DFT results

At the HSE06 on r2SCAN geometries level, a Ga atom (bonded to 5 O; to 6 O without the defect; 2.49 Å from the defect) at an O vacancy holding one H (charge -1; as H on metal; the missing O was bonded to 1 In and 3 Ga; nearest metals Ga at 2.0 Å, Ga at 2.2 Å, Ga at 2.5 Å, In at 2.5 Å and In at 2.9 Å) in amorphous InGaZnO4 (remark: such values missed their lab check; a learned potential made the glass; metals trap two of the electrons, and in HSE06 such forms are almost never as stable as charge +1) shows a ⁷¹Ga quadrupole coupling constant (C_Q) of 19.0 MHz.
At the HSE06 on r2SCAN geometries level, a Ga atom (with a share of the trapped electrons; neighbours O at 1.95, 1.97 and 1.98 Å; nearest metal Ga at 2.46 Å; 2.45 Å from the defect) at an O vacancy holding one H (charge -1; as H on metal; the missing O was bonded to 3 Ga; nearest metals Ga at 1.7 Å, Ga at 1.8 Å, Ga at 2.5 Å, Ga at 3.0 Å and Ga at 3.7 Å) in Ga2O3 in the amorphous phase (remark: such values missed their lab check; a learned potential made the glass; metals trap two of the electrons, and in HSE06 such forms are almost never as stable as charge +1) shows a ⁷¹Ga quadrupole coupling constant (C_Q) of 25.7 MHz and an asymmetry parameter η of the electric field gradient tensor of 0.38.